Computed values

Formula, Symmetry, System, Method, Remark, Result
methyl-terminated OSG (SiCOH) with Me/Si ≈ 0.67 (Si₂₇C₁₈O₄₅H₅₄ cell), -, "reaction Si-CH3 + H2O → Si-OH + CH4 of one molecule with one Si-CH3 bond, single typical site: bond length 1.84 Å, Si under attack with 3 O and 1 C neighbors, departing C with 3 H and 1 Si neighbors and angles to the bond of 109°, 110° and 113°", r2SCAN on r2SCAN+rVV10 geometries, not checked against measurements; the glass is a bond-switching model, insertion energy of the intact molecule from the gas phase to a site beside the bond in the empty glass -0.24 eV
4H-SiC, -, "(O_C + Hᵢ) complex, minimum-energy configuration at every charge state", HSE06, it may have changed its form; not checked against measurements, "ΔE_form (+2% biaxial strain, (001) plane, q = +1, E_F at VBM) -217 meV"
monoclinic ordered Hf₀.₅Zr₀.₅O₂, Pc, "Ti_Hf defect, polar orthorhombic phase, Hf and Zr in alternate (001) planes, charge +1, spin 1/2, about C1 symmetry, nucleus: Zr with 7 O at 2.03 to 2.29 Å, 2.29 Å from the atom with the most spin", r2SCAN on HSE06 geometries, "hardly checked against measurements for such a metal; a lower, rearranged state exists; the isotropic part is numerically unsure by about 3 MHz; the isotropic part lacks core polarization; in a test radical the isotropic part was over 25% off the all-electron value", isotropic ⁹¹Zr HFCC 4.21 MHz
the product complex of the gas-phase reaction SiCl3(CH2CH2CH3) + Si(NH2)4 → Si(NH2)3(NHSiCl2(CH2CH2CH3)) + HCl, -, singlet; second reactant: a molecular model of an amino group; surface modeled: silicon nitride, PBE0-D3(BJ)//ωB97X-D3(BJ), not checked against measurements, enthalpy relative to the separated reactants at 298 K -36.4 kJ/mol
gaseous HfHCl2, -, name: dichlorohydridohafnium, ωB97M-V//ωB97X-D3(BJ), -, Hf 5d AO contribution to the ionized MO (vertical ionization) 65 %; Hf 6s AO contribution to the ionized MO (vertical ionization) 27 %; residual weight of the vertically ionized orbital after projecting out the occupied free-atom shells 8 %; root-mean-square radius of the orbital emptied on vertical ionisation 1.5 Å
"freestanding (100)-oriented HfO₂ thin film 2 cation layers thick, cut from the ferroelectric orthorhombic Pca2_1 phase", -, "bulk P ∥ c, clean slab", r2SCAN+rVV10, "this method missed its lab check; the film left that phase as it relaxed, and what it became depends on the search", "bulk-referenced out-of-plane strain between cation planes 1 and 2 (labeled from the surface, two-face average) 3.7 %"
"H-terminated Si(100)-(2×1), one H per surface dimer atom", -, "reaction Si-H* + TiI4 → Si-TiI3* + HI, surface cell area 1.18 nm²", r2SCAN+rVV10, -, d_TS(H–I) of the bond formed in the reaction 1.70 Å; d_TS(Ti–Si) of the bond formed in the reaction 2.63 Å; Si–H separation at the saddle point for the bond that breaks 2.30 Å; lower limit on the imaginary-mode wavenumber at the TS 51 cm⁻¹
TaN, Fm-3m, "randomly placed O atoms on N sites, 2.9 per 100 lattice sites, or 6% of the N sites", PBEsol, the perfect host distorts too; part may come from the host's own distortion, "rms displacement u_rms of atoms from their lattice sites 0.19 Å; largest principal strain against the perfect crystal at equal volume (in any cell, uncertain by up to 2 points) 3.0 %"
perovskite SrTiO3 with 1 La for Sr and 1 Al for Ti in 4 formula units, -, "lowest arrangement found, (111) film clamped to the lattice of SrRuO3, space group P1, pseudocubic axes a ≤ b ≤ c", LDA, "not checked against measurements; functionals disagree on how polar it is; for one orientation of the dopants; the cell is polar, so this may be a frozen ferroelectric's response; omits the quantum motion that keeps real SrTiO3 non-polar; includes local shifts around the defects", ionic polarization P_ion (nominal charges) 2.2 μC/cm²
gaseous pyrimidine, -, -, CCSD(T)//ωB97X-D3(BJ), not checked against measurements, adiabatic ionization energy (rearranged cation) 9.40 eV
bare (0001) face of ruthenium, -, "reaction FC6H4NH2 → C6H5FN* + H* (by C-H scission), surface cell area 1.01 nm²", r2SCAN+rVV10, -, Bader charge of the reacting Ru atom at the transition state 0.09 e; Bader charge of the reacting C atom at the transition state -0.21 e; Bader charge of the reacting H atom at the transition state -0.04 e
gaseous RuMe(CO)2, -, name: dicarbonyl(methyl)ruthenium, ωB97M-V without VV10//ωB97X-D3(BJ), not checked against measurements, static isotropic electronic polarizability α_iso 12.2 Å^3
cubic TiSrO₃, Pm3̄m, "cubic perovskite, (110)[001] shear, remaining stress components relaxed", r²SCAN, "in r2SCAN the structure is unstable, or nearly so, even before it's strained", shortest interatomic distance d(Sr–O) at the highest stress for pairs that were neighbours before straining 2.44 Å; largest separation of initially neighbouring strontium and oxygen atoms at the highest stress reached 3.23 Å; shortest interatomic distance d(Ti–O) at the highest stress for pairs that were neighbours before straining 1.86 Å; largest separation of initially neighbouring titanium and oxygen atoms at the highest stress reached 2.16 Å
SiO₂ on (001) silicon, -, Si atom (bonded to 3 O at 1.62 to 1.63 Å and 1 Si at 2.40 Å; 1.3 Å from the defect's centre; 2.4 Å into the amorphous SiO2 from the interface) at an O vacancy (charge 0; 1.4 Å into the amorphous SiO2 from the interface) in a stack, r2SCAN ΔSCF on HSE06 geometries, atoms' shifts narrowly missed their lab check; one small model of the interface; the frozen core made Si's shifts 12% too large in test molecules; includes this model's interface dipole, Si 2p core-level shift relative to the mean binding energy inside defect-free Si 2.98 eV
amorphous In-Ga-Zn oxide (In:Ga:Zn = 5:1:3), -, "O atom (bonded to 1 In, 1 Ga and 1 Zn at 1.84 to 2.12 Å), defect-free, quenched sample 2", HSE06 on r2SCAN geometries, such values missed their lab check; a learned potential made the glass, electric quadrupole coupling constant C_Q of the O-17 nucleus 5.08 MHz
freestanding anatase-phase (I41/amd) TiO₂ nanosheet with (001) faces and 6 cation layers, -, "2×2 supercell, 3 × (NH substituted for O) per 57 Å² cell on each surface", r2SCAN+rVV10, not checked against measurements, mean bond length of N bound to 3 cations (inside the film) 1.88 Å; mean Bader charge of N bound to 3 cations (inside the film) -1.32 e
Ni substituting for Si at the metastable form of the coincidence interface of Si-terminated NiSi2(111) with O-terminated α-quartz SiO2(0001), -, "one antisite atom per 0.88 nm², matched at 7:4 surface cells, rotated by 19.1°, SiO2 strained by 2.4% and 2.4%", RPBE, "not checked against measurements; an idealized interface, with no sites tried inside the SiO2; the partner has distorted; the clean interface may be only metastable", energy of the solute at its most stable segregation site minus that on a substitutional site in bulk NiSi₂ 0.67 eV
Si2N2O, Cmc21, "Ti on Si's site, charge 0, atom: O with 1 Si at 1.62 Å and 1 Ti at 1.80 Å, 1.8 Å from the defect", r2SCAN ΔSCF, such values missed their lab check, "binding-energy shift of the O 1s photoemission peak from its position in the defect-free material -0.86 eV; O 1s BE shift due to initial-state effects, relative to the perfect lattice -0.18 eV; final-state relaxation contribution to the O 1s BE shift from the perfect-lattice value -0.68 eV"
"freestanding (111)-oriented ZrO₂ thin film 2 cation layers thick, cut from the ferroelectric orthorhombic Pca2_1 phase", -, "polar axis along c, 4 H₂O adsorbed on each surface and 1 H⁺ transferred from the positive to the negative surface per 46 Å² cell", PBEsol on r2SCAN+rVV10 geometries, not checked against measurements, "surface energy γ (mean of both faces, relative to the crystal and free H2O at 0 K) -0.40 J m-2; ΔE vs. bulk m-phase (P21/c) and free H₂O at 0 K -232.4 meV per cation; E_rel of the parent crystal (reference: bulk monoclinic P21/c) 52.3 meV per cation; reaction energy per cell of the bare film taking up H₂O (negative when exothermic) -8.964 eV"
neutral V atom interacting with a neutral Te atom in vacuum, -, "different orbitals for different spins, lowest state found", scalar-relativistic r2SCAN, -, expectation value of S² at a separation of 1.3 Å 8.77; expectation value of S² at a separation of 1.4 Å 8.79; expectation value of S² at a separation of 1.5 Å 3.81; expectation value of S² at a separation of 1.6 Å 3.82; expectation value of S² at a separation of 1.8 Å 3.84; expectation value of S² at a separation of 2 Å 3.90
surface decomposition of SiI₂CH₂CHCH₂* to SiICH₂CHCH₂* + I* on the Si termination of NiSi₂(111), -, -, rev-vdW-DF2, -, "Si-I bond length in the transition state (breaking bond) 2.79 Å; abs(ν_imag) at the TS, rigid slab 35 cm⁻¹; Q_ads^TS (Bader, net) -1.24 e; ZPE difference between transition state and initial state -0.02 eV"
reaction SiHN(C(CH3)(NCH3))(CH3)* → Me-amd* + SiH* on Sc/Si-terminated ScSi(010) (axes c < a < b), -, "Me-amd: N,N'-dimethylacetamidinate", RPBE//rev-vdW-DF2, not checked against measurements; the program warned about an electronic state, "energy change of the surface reaction, each species adsorbed on its own -1.35 eV"
clean RuAl(110) surface, -, "surface Ru atom (bonded to 6 Al and 4 Ru, and to O of the adsorbate; 0.1 Å above the adsorbate-free surface's top heavy atom; one of 2 alike) beside reacted W(CO)6 (split into C4O4W (on Al and Ru) and 2 × CO (on Ru)), adsorbed at a surface density of 1.00 × 10¹⁴ per cm²", r2SCAN ΔSCF on r2SCAN+rVV10 geometries, "its lab check passed, but had no case like this; its calibration, in a metal, may not carry over; other products may be lower", Ru 3d5/2 core-electron binding energy (CEBE) from E_F on a scale anchored to one measured line 278.67 eV
Ta₃N₅ (amorphous), -, "reaction Ta-N + HF → Ta-F + H-N of one molecule with one Ta-N bond, lowest identified by screening such bonds", rev-vdW-DF2 on r2SCAN+rVV10 geometries, the same calculation in r2SCAN+rVV10 missed its lab check on reaction energies; a learned potential made the glass; the search is unsure in glasses with a metal; the attacked bond doesn't fully break, ΔE_r with respect to the isolated gas molecule and the empty glass host (exothermic if < 0) -1.64 eV
elementary step Al(CH₃)₂Cl* + IrCl(CO)₃* → Al(CH₃)₂Cl₂* + Ir(CO)₃* on Al/Ir-terminated IrAl(110), -, -, RPBE//rev-vdW-DF2, "only an estimate, as no saddle converged; further bonds break past the saddle", reaction barrier referenced to the separately adsorbed reactants 1.45 eV
HF-induced splitting of SiF₃-OSi(OH)F₂ (SiO₂ model cluster) at its Si–O bond with H₃O⁺ as co-reactant under aqueous conditions, -, "reactants plus 3 explicit H2O, preformed etchant complex conc. 1 M, associative mechanism", ωB97M-V/C-PCM//B3LYP-D4, this method missed its lab check; the change with temperature is unreliable, "log10 k (Eyring, per bond, k in s⁻¹, 80 °C, 1 M preassociated etchant) 2.6"
adsorbate-free (111) surface of CoSi₂ with Si/Co/Si as its top three atomic layers, -, "surface Si atom (bonded to 4 Co and 3 Si, and to W of the adsorbate; 1.6 Å below the adsorbate-free surface's top heavy atom) beside reacted WCl5 (split into Cl2W (on Co and Si), 2 × Cl (on Si) and Cl (on Co and Si)), adsorbed at a surface density of 0.91 × 10¹⁴ per cm²", RPBE ΔSCF on r2SCAN+rVV10 geometries, "its lab check passed, but had no case like this; other products may be lower", Si 2p3/2 core-electron binding energy (CEBE) from E_F on a scale anchored to one measured line 99.44 eV; Si 2p3/2 chemical shift referenced to the substrate's own Si 2p3/2 line -0.06 eV
Si dangling bond with two Si and one O back bonds near the Si(001)/Al₂O₃ interface, -, "0.6 Å into the Si from interface 2, the lower (001) face of Si against Al2O3, total charge 0, reaction: Si• + H2O → Si-OH + H", r2SCAN + harmonic transition-state theory, "one path at one site in one model; a route with other bond changes is lower; the released atom ends up bonded, not free; only H's modes are counted; no tunnelling; not checked against measurements", k_H/k_D for the forward reaction at 125 °C 5.9; k_H/k_D for the forward reaction at 400 °C 2.8
dissociation of MoHCl⁻ into MoH and Cl⁻ in the gas phase, -, -, ωB97M-V//ωB97X-D3(BJ), not checked against measurements, energy change on dissociation at 0 K 2.12 eV
zinc-blende Si₀.₅Ge₀.₅, F4̄3m, "Mnᵢ defect, alloy with ordered site occupancy, spin-only moment 5 μ_B at charge state +2, 4 μ_B at charge state +1", HISS, this method missed its lab check, (+2/+1) defect level above the top of the valence band 0.56 eV; (+2/+1) defect level below the bottom of the conduction band 0.79 eV
CaSi2, R-3m, "Si vacancy, site of multiplicity 6 and symmetry 3m, lowest such form found", PBEsol + dilute-defect thermodynamics, the same calculation in r2SCAN missed its lab check on diffusion in compounds, Arrhenius formation energy at 300 °C at exact stoichiometry 1.08 eV; effective formation energy at 300 °C with 0.2 at.% excess Ca 0.00 eV; effective formation energy at 300 °C with 0.2 at.% excess Si 1.50 eV
short-circuited TiN(111)/Hf₀.₅Zr₀.₅O₂(001)/TiN(111) capacitor with a polar Pca2_1 film and Ti-terminated electrodes, -, "thickness: 10 cation planes, alloy: ordered, electrodes: TiN (B1) strained to the film, model: abrupt single-domain, P reference: cubic fluorite", spin-polarized r2SCAN+rVV10 on geometries relaxed without spin, the same calculation in r2SCAN+rVV10 missed its lab check; includes any change in the interface's bonding, change in electron barrier height on polarisation reversal (pointing away from the electrode minus towards it) 0.30 eV